Compound; Space group; System; Method; Remark; Result
(225) Σ33 symmetric tilt boundary about [11̄0] in fcc Cu; -; -; r2SCAN + Landauer transport; "this method missed its lab check; may include another fault beside the boundary; may depend on the cell's size"; "specific resistance 0.0874 fΩ m²; mean electron reflection probability 9.01 %"
polar o-HfO₂ co-doped on the cation sublattice with Mg (3.12%) and Nb (6.25%); -; stress-free, Hf₂₉Nb₂MgO₆₄ SQS supercell, one configuration; LDA; -; "mean static permittivity (at fixed strain) 22.0; static permittivity along the long axis a (at fixed strain) 19.8; static permittivity along b (at fixed strain) 24.5; static permittivity along the polar axis c (at fixed strain) 21.7"
2H-phase MoTe₂ (P63/mmc) with 1.56% P-for-Te substitution (dopant concentration 4.1×10²⁰ cm⁻³); -; layered bulk, neutral dopants in a periodic supercell, undoped r2SCAN+rVV10 lattice parameters, without SOC; TASK on r2SCAN+rVV10 geometries; "not checked against measurements; its carriers are neither clearly free nor bound"; "shift of the conduction band edge on doping (aligned at the host's cores) 0.026 eV; spectral weight kept by the conduction band edge 97 %; share of the conduction band edge on P 0.2 %; spin splitting of the conduction band edge (minority minus majority) 0.016 eV"
amorphous La2O3; -; reaction La-O + NH3 → La-NH2 + H-O of one molecule with one La-O bond, at one 2.34 Å bond picked as typical, with the attacked La bonded to 7 O, and the leaving O to 4 La at angles of 96°, 102° and 102° to the bond, before the molecule comes; r2SCAN+rVV10; a learned potential made the glass; "Bader charge of the attacked La 2.07 e; Bader charge of the leaving O -1.38 e"
(Si, Ti) co-doped monoclinic HfO₂ (P21/c) with 6.25% Si and 6.25% Ti on the cation sites; -; stress-free, Hf₂₈Si₂Ti₂O₆₄ SQS supercell, one configuration; r2SCAN+rVV10; a more distorted form of the stress-free monoclinic phase is lower; "monoclinic angle 98.8 degrees; volume per cation site 33.69 Å³"
phosphorus interstitial in amorphous Ta₇₅Si₂₅; -; largest interstitial voids as initial sites, relaxed, arithmetic mean over sites; r2SCAN; a learned potential made the glass; "Bader charge of P (at rest) -1.65 e; Bader volume of P (at rest) 16.8 Å³; magnetic moment of P (at rest) 0 μB; distance from P to its nearest atom (at rest) 2.40 Å"
MgO; Fm-3m; Re on Mg's site, in its lowest form at each charge; r2SCAN; "the supercell may bias an open shell's anisotropy; not checked against measurements"; "lowest principal value of the elastic dipole (positive if it expands the crystal) (charge +1, Fermi level at the valence band top) 2.8 eV; middle principal value of the elastic dipole (positive if it expands the crystal) (charge +1, Fermi level at the valence band top) 4.7 eV; highest principal value of the elastic dipole (positive if it expands the crystal) (charge +1, Fermi level at the valence band top) 4.7 eV"
HfZrO4; Pc; C on O's site next to Mg on Hf's site, polar orthorhombic phase, Hf and Zr in alternate (001) planes, charge -1, at a 3-fold site of O, C1 symmetry; PBEsol at r2SCAN's lattice; -; bond length C-O (at the defect) 1.387 Å
CO₂ on the Si-terminated (112) surface of tetragonal WSi₂ bearing 9.6 CO species per nm²; -; supercell area of 1.24 nm²; optB88-vdW//rev-vdW-DF2; "the same calculation in rev-vdW-DF2 missed its lab check on clean surfaces; the surface itself rearranges; the layer rearranges into a lower form than its reference; an adsorbed state may be short-lived; the layer has a lower arrangement that the search missed; the search may have missed a lower arrangement of the layer; may include a further rebuilding of the surface; the layer is metastable; it binds differently on the clean surface"; change in adsorption energy from the clean surface (positive if weaker) 1.53 eV
adsorbate-free Ru(0001); -; one impact of a neutral 25 eV O atom, at normal incidence, aiming point 0.1 Å from the highest Ru atom, line of incidence 0.10 Å from surface Ru and 1.48 Å from Ru at a depth of 2.0 Å, substrate at 0 K, depths relative to the highest substrate atom, positive into the substrate; r2SCAN molecular dynamics; "the pseudopotentials make the closest collision's repulsion too high; one trajectory, not a mean"; "kinetic energy of the slab (at 0.5 fs) 0.00 eV; kinetic energy of the slab (at 4.1 fs) 0.00 eV; kinetic energy of the slab (at 7.6 fs) 0.02 eV; kinetic energy of the slab (at 11.9 fs) 1.24 eV; kinetic energy of the slab (at 12.5 fs) 2.80 eV; kinetic energy of the slab (at 17.8 fs) 11.24 eV"
non-crystalline TiSi₂O₆; -; reaction Si-O + NH3 → Si-NH2 + H-O of one molecule with one Si-O bond, local environment of one typical 1.6 Å bond: 4 O around the attacked Si, 1 Si and 2 Ti around the leaving O, whose remaining bonds make 100° and 151° with that bond; r2SCAN on r2SCAN+rVV10 geometries; "barely checked against measurements; a learned potential made the glass; other bonds change too; probably about 0.2 eV too low, to judge by coupled cluster on molecules; the search is unsure in glasses with a metal; includes the molecule's move from another atom, where it may react more easily; the attacked bond doesn't fully break"; activation barrier (from the molecule's lowest state beside the bond) 2.16 eV
wurtzite GaN; -; In incorporated on the Ga sublattice complexed with interstitial N (In_Ga–Nᵢ), net spin moment: 1 μB for charge 0, 0 μB for charge -1; DD-r2SCAN + one-dimensional multiphonon theory with HSE06 coupling; "the pair isn't bound at some charges; such values missed their lab check badly, and real capture can be far faster"; direct multiphonon capture cross-section at 300 K (electron capture at charge 0) 2.7e-15 cm²
corundum (Al₂O₃); -; Rh incorporated on the Al sublattice (Rh_Al), charge -2, spin 1, about C3 symmetry, nucleus: Al with 6 O at 1.81 to 2.08 Å, 2.75 Å from the atom with the most spin, mean of 3 alike; PBEsol on HSE06 geometries; the isotropic part lacks core polarization; "isotropic ²⁷Al hyperfine coupling a -2.20 MHz; axial ²⁷Al hyperfine coupling b (A∥ = a + 2b) 0.77 MHz"
adsorbate-free Pt(111) surface; -; ordered monolayer of the amine C8H19N (R-NH2 → RNH2*, R = octyl), 4.28 molecules/nm², 2 per cell; rev-vdW-DF2; this kind of calculation missed its lab check; monolayer thickness (from the uncoated surface's top atom to the molecules', not counting H) 9.9 Å
bare InAs(110); -; band of the Mo-Cl stretch of Cl bonded to Mo (one mode per cell) at the reacting site after the step MoO2Cl2 → MoO2Cl* + Cl*, 1.6 nm² cell; PBEsol; the product may have lower forms; harmonic wavenumber 441 cm-1
solid Fe(C11H19Si)2 (C11H19Si has SMILES CC1(C)C=C[C-]([Si](C)(C)C)C=C1); -; crystalline molecular solid, P21/c symmetry, primitive-cell Z = 8; rev-vdW-DF2; -; "mean Fe-C bond length 2.073 Å; shortest intermolecular C-H contact 2.67 Å; shortest intermolecular H-H contact 2.17 Å; shortest intermolecular C-C contact 3.62 Å"
fluorinated monoclinic HfO2(-111), with 18.3 F per nm²; -; one impact of a neutral 25 eV Br atom, incident along the normal, on a line that passes 1.14 Å from F 1.0 Å above the top and 1.30 Å from Hf 0.5 Å below the top, slab at 0 K, depths below the host's highest atom, negative above it; r2SCAN molecular dynamics; one trajectory, not a mean; "gain in potential energy (at 1.2 fs) -0.05 eV; gain in potential energy (at 9.3 fs) -0.06 eV; gain in potential energy (at 17.4 fs) 0.27 eV; gain in potential energy (at 25.6 fs) 2.42 eV; gain in potential energy (at 34.7 fs) 4.01 eV; gain in potential energy (at 45.1 fs) 9.50 eV"
β-Si₃N₄; #176; Mg incorporated on the Si sublattice complexed with P incorporated on the Si sublattice (Mg_Si–P_Si), charge 0, spin 1/2, about C1 symmetry, nucleus: Mg with 4 N at 1.92 to 2.00 Å, part of the defect, 2.0 Å from the atom with the most spin; PBEsol on HSE06 geometries; the sign means little, as η is near 1; quadrupole coupling eQVzz/h of ²⁵Mg -6.76 MHz
Si₀.₅Ge₀.₅(100) surface with OH on the Si atom and H on the Ge atom of every dimer, on alternating sides of the dimer row; -; etch step (*Ge)2(*GeH)Si(OH) + H2O(g) → (*Ge)(*GeH)Si(OH)2 + *GeH (H2O breaking the Si-Ge back bond), site: Si, initial bonds: O 1.66 Å, Ge 2.38 Å, Ge 2.39 Å, Ge 2.46 Å, bond broken: 2.39 Å, cell area: 1.22 nm²; HSE06-D3(BJ)//r2SCAN+rVV10; "not checked against measurements; one random arrangement of the alloy"; "adsorption energy before reaction (negative if bound) -0.62 eV; reaction energy (from the separated reactants to the product) -0.29 eV; reaction energy (from the separated reactants to the product, at the best site found) -0.36 eV"
O-vacancy–2H complex near the interface of an Al₂O₃ overlayer on GaN(0001); -; amorphous Al₂O₃ on GaN(0001) (Ga face), interface no. 1, 2.7 Å from the interface into the Al₂O₃; HSE06; one site in one model; "net spin moment (charge state +1) 1 μB; largest Hirshfeld spin of one atom, on H (charge state +1) 0.33 μB"
gaseous Ni(OH)(iPr-amd); -; name: (N,N'-diisopropylacetamidinato)(hydroxo)nickel; G0W0@ωB97X-D3(BJ)//ωB97X-D3(BJ); not checked against measurements; "binding energy of occupied level 7 (counted from the highest, with levels of like energy grouped) 10.2 eV; binding energy of occupied level 8 (counted from the highest, with levels of like energy grouped) 10.4 eV; binding energy of occupied level 9 (counted from the highest, with levels of like energy grouped) 10.5 eV; binding energy of occupied level 10 (counted from the highest, with levels of like energy grouped) 10.9 eV; binding energy of occupied level 11 (counted from the highest, with levels of like energy grouped) 11.2 eV; binding energy of occupied level 12 (counted from the highest, with levels of like energy grouped) 11.3 eV"
Si-rich hydrogenated amorphous silicon nitride (a-SiN:H, 13 at.% H, Si₅₂N₅₆H₁₆ supercell); -; reaction Si-H + H2 → Si-H + H2 of one molecule with one Si-H bond, at a representative 1.46 Å bond, Si site with 1 H, 2 N and 1 Si, departing H bonded to 1 Si; r2SCAN+rVV10; "this method missed its lab check on reaction energies; the glass is a bond-switching model; an exchange, so it measures only a rearrangement of the glass"; reaction energy (from the free gas and the empty glass, with the by-product removed to the gas, negative if favourable) 0.00 eV
the transition state of the gas-phase ligand exchange AlH(CH3)2 + BBr3 → AlH(CH3)Br + BBr2CH3; -; singlet path; ωB97X-D3(BJ); -; "B-C distance (forming bond) 2.52 Å; B-C Mayer bond order (forming bond) 0.22"
a single Pb adatom on Fe(100); -; -; RPBE; the same calculation in r2SCAN+rVV10 missed its lab check on metal adatoms; adsorption energy from the free atom (negative if bound) -3.205 eV